Calculated properties

Within r2SCAN, C1 P1 Sb2 Zr4 [P-3m1] is found to have a shear modulus of 55.7 GPa, a Young's modulus of 146 GPa, a Poisson ratio of 0.31, a density of 6.88 g/cm³, a hydrostatic bulk modulus of 130 GPa and a universal anisotropy index of 2.4. Within r2SCAN, Co4 Li1 Sb4 V3 [I-42m] is found to have an electron density of states mass of 0.96 m_e, an effective density of conduction states at 300 K of 2.4e+19 per cm³, a distance to the next conduction band of 0.28 eV, a hole mass of 2.0 m_e, a hole density of states mass of 7.0 m_e and an effective density of valence states at 300 K of 4.7e+20 per cm³.